Simulation summary

clean (110) facet of W, tetrakis(tert-butoxo)hafnium adsorbed on a full inhibitor layer of butanethiol (bound by BuSH → C4H9S* + ½ H2; 6.1 per nm²), supercell area of 1.48 nm² by transition-state theory on optB88-vdW//r2SCAN+rVV10 (remark: not checked against measurements; with estimated vibrations) -> log10 of the rate coefficient for molecular desorption in s⁻¹ at 150 °C 11.2
bare Cu(111), tetrakis(dimethylamido)hafnium adsorbed on a full inhibitor layer of 1,3-diisopropylimidazol-2-ylidene (bound by IiPr → IiPr*; 1.3 per nm²), less one molecule per cell,, 1.48 nm² cell by transition-state theory on rev-vdW-DF2//r2SCAN+rVV10 (remark: not checked against measurements; with estimated vibrations) -> log10 of the rate coefficient for molecular desorption in s⁻¹ at 150 °C 11.2